| Crystal | Symmetry | Theory | Remark | Enthalpy of formation [eV/atom] | experiment |
|---|---|---|---|---|---|
| ordered HfSSe0.75Te0.25 | P3m1 | mBEEF | doubtful: it includes the strain energy of another functional's geometry | -1.47 | - |
| TeO2 | C2/c | RPA@r²SCAN | - | -1.09 | TeO2 (P41212): formation enthalpy -322.6 kJ/mol (298 K) |
| RuTeCl | P1 | N12 | doubtful: it includes the strain energy of another functional's geometry | -0.18 | - |
| WRh3 | P63/mmc | RPA@r²SCAN | - | -0.29 | - |
| ZrCo3Ge2Si2 | Pm | r²SCAN+rVV10 | - | -0.22 | - |
| CoRh3Sb4P4 | P1 | DFT (PBEsol) | - | -0.57 | - |
| ordered Hf0.8Zr0.2Ir | P4/mmm | PET-OMat-S (machine-learned potential) | - | -0.90 | - |
| YFeC2 | Amm2 | HSE06 hybrid DFT | doubtful | -0.20 | - |